CsK2InF4 (Cm, #8) by GGA-PBEsol => E_f -2.4 eV/atom
Cs4HF2Br (Pmmm, #47) by HSE06 => E_f -1.8 eV/atom
SrRhGa3 (I4mm) by rev-vdW-DF2 (remark: doubtful: it includes the strain energy of another functional's geometry) => E_f -0.5 eV/atom
Rb2ScSbTe4 (P2/m, #10) by BLYP (remark: doubtful: it includes the strain energy of another functional's geometry) => E_f -0.9 eV/atom
Ta3Nb4 (I4/mmm) by WC (remark: doubtful: it includes the strain energy of another functional's geometry) => E_f 0.0 eV/atom
RhPd6Pt2 (Immm, #71) by PET-OMat-S (machine-learned potential) => E_f 0.0 eV/atom
Ti4CuGaN2 (P-6m2, #187) by BEEF-vdW (remark: doubtful: it includes the strain energy of another functional's geometry) => E_f -1.0 eV/atom
CaPb2Te3 (Immm, #71) by SevenNet-0 (machine-learned potential) => E_f -0.8 eV/atom
Ti3C (Immm, #71) by r²SCAN => E_f -0.5 eV/atom
Lu2ScCuO6 (P-1, #2) by HSE06 => E_f -2.9 eV/atom
Al3In3PAs5 (P1, #1) by r²SCAN => E_f -0.5 eV/atom
CaIrGa6 (P4/mmm, #123) by LAK (remark: doubtful: it includes the strain energy of another functional's geometry) => E_f -0.4 eV/atom
YInIr2O7 (Imma) by r²SCAN => E_f -1.8 eV/atom
MgTi3O6 (R-3, #148) by SevenNet-l3i5 (machine-learned potential) => E_f -2.9 eV/atom
Pt3Au (Pmmm) by AM05 (remark: doubtful: it includes the strain energy of another functional's geometry) => E_f 0.1 eV/atom
InGa4PN3Sb (Cm, #8) by WC (remark: doubtful: it includes the strain energy of another functional's geometry) => E_f -0.2 eV/atom